With DFT (LDA), we obtain for alpha-Cl₃Ti (on the lattice of CrCl3) a net spin moment of 0.25 μ_B/atom. Calculations on FeCo4Pt6Mn in Pmm2 with DFT (PBEsol) yield a net spin moment of 1.32 μ_B/atom. Calculations on Ag₂CoCuSn₂ in Immm with DFT (PBEsol) (remark: not the ground state) yield a net spin moment of 0.13 μ_B/atom. Calculations on BCo₆PbSn in F4̄3m with DFT (r2SCAN) yield a net spin moment of 0.83 μ_B/atom. With DFT (LDA), we obtain for CoPd₃ in P6₃/mmc (-0.75% biaxial strain in the (0001) plane) a net spin moment of 0.78 μ_B/atom. In experiments on unstrained CoPd3 (phase not stated), the saturation moment per atom is 0.85 μB (extrapolated to 0 K and infinite field, magnetic induction). With hybrid DFT (HSE06), we obtain for MnPd in P4/mmm a net spin moment of 0.00 μ_B/atom. Calculations on Sc2CoAl in P4/mmm with HISS yield a net spin moment of 0.29 μ_B/atom. With AM05, we obtain for Co₃SnY₃ in Cmcm a net spin moment of 0.13 μ_B/atom. Calculations on Fe₄Pd₃Pt in P4/mmm with DFT (PBEsol) yield a net spin moment of 1.62 μ_B/atom. Calculations on CoN₅Zr₄ in I4/m (spins alternating (110) planes) with hybrid DFT (HSE06) yield a net spin moment of 0.00 μ_B/atom. With WC, we obtain for CsMnFeCl6 in P312 (remark: not the ground state; doubtful: the smearing may have much effect on the result) a net spin moment of 1.06 μ_B/atom. Calculations on MnO in P6₃mc (on the lattice of CdO) with DFT (PBEsol) yield a net spin moment of 2.50 μ_B/atom.